indium gallium zinc oxide (P2/m, no. 10), Se-for-O substitution, ordered cations, at the O site with nearest neighbours 1 Ga + 3 In (d_avg = 2.15 Å), spin moment 0 μB in the +4 charge state and 1 μB in the +3 charge state by r²SCAN + one-dimensional multiphonon theory with HSE06 coupling (remark: it has rearranged away from the named sites; one charge is never the lowest (negative U); an unsure charge correction; the carrier changes its orbital on the way; from an extrapolated curve; other routes probably dominate; such values missed their lab check badly, and real capture can be far faster) => direct non-radiative multiphonon capture cross-section for electrons at 300 K, defect initially in charge state +4 1.7e-15 cm²
Pd2Al3 (P-3m1, no. 164), randomly distributed Pd_Al substitutional defects, defect-to-lattice-site ratio 6.0:100, corresponding to 10% of the aluminum positions by PBEsol => shortest Pd–Pd distance 2.59 Å, d_min(Pd–Al) 2.41 Å, shortest Al–Al distance 2.76 Å
the gas-phase ion-pair formation e⁻ + SbH2(OiPr) → SbH2⁻ + OiPr⁺ (rearranged) + e⁻ by CCSD(T)//ωB97X-D3(BJ) (remark: not checked against measurements) => thermochemical onset at 0 K 7.19 eV
the aqueous cleavage of the Ge-H bond of Ge(GeH3)2F-H (a cluster model of germanium) by HF2⁻, 3 further explicit waters, etchant at 1 mol/L, an alternative to the lowest path found, direct path with no adduct by PBE0-D3(BJ)/SMD//B3LYP-D4 (remark: this method missed its lab check; ωB97M-V's barriers for Ge and SiGe are far above those from measured etch rates) => effective activation Gibbs energy at 25 °C (maximum rise above the lowest preceding minimum, reactants included) 125.5 kJ/mol